Calculations on Mo3VS8 in No. 44 (+1% [001] uniaxial strain) with PBE+D3(BJ) yield an electronic density of states near the Fermi level (within about 0.4 eV) of 0.242 states/eV per atom, an E_strained − E_unstrained of 1.046 meV atom⁻¹ and a σ (uniaxial, tension positive) of 2.042 GPa.
With PBE+D3(BJ), we obtain for WTe2 in Pmn21 (+2% uniaxial strain along [010], other dimensions held) an electronic density of states near the Fermi level (within about 0.4 eV) of 0.314 states/eV per atom, an E_strained − E_unstrained of 5.081 meV atom⁻¹ and a σ (uniaxial, tension positive) of 3.267 GPa.
With DFT (LDA), we obtain for W3VO8 in No. 12 an electronic density of states near the Fermi level (within about 0.4 eV) of 0.436 states/eV per atom.
With DFT (LDA), we obtain for Sn3Si5 in No. 8 (-2.4% [100] uniaxial strain) (remark: doubtful) an electronic density of states near the Fermi level (within about 0.4 eV) of 0.117 states/eV per atom.
With DFT-PBEsol, we obtain for LiInTaP3 in Ama2 an electronic density of states near the Fermi level (within about 0.4 eV) of 0.345 states/eV per atom.
With BLYP, we obtain for Hf3Ti5N8 in No. 47 an electronic density of states near the Fermi level (within about 0.4 eV) of 0.434 states/eV per atom.
Calculations on NbZrGe2Si8 in No. 38 with r2SCAN+SOC yield an electronic density of states near the Fermi level (within about 0.4 eV) of 0.307 states/eV per atom.
With DFT-PBEsol, we obtain for Ti2CoPtSi2 in No. 11 an electronic density of states near the Fermi level (within about 0.4 eV) of 0.656 states/eV per atom.